When a neutral Ga interstitial in La$_2$Pt$_3$NiGa$_4$ in P$\bar{4}$m2 (30-atom host supercell) is calculated with r2SCAN+rVV10, the density of states within about 0.4 eV of the Fermi energy is 0.557 states/eV per atom.
We ran GGA-PBEsol on a neutral Eu-on-Pt antisite defect in EuPtSi in P2$_1$3 (vs. pure elements, 24 atoms/cell) and found that its energy of formation is 3.7 eV.
We ran GGA-PBEsol on Ti$_3$Rh$_6$FeCo$_2$ in C2/m (remark: not the ground state) and found that its net magnetization is 0.2 Bohr magnetons per atom.
We ran r²SCAN on a (10$\bar{1}$0)-oriented TaWN surface in P31m (13.5 Å slab) and found that its surface energy per unit area is 2.6 J/m^2.